compound; symmetry; method; calculated smallest direct gap [eV]
AsMg6P3; R-3m; MS2; 0.993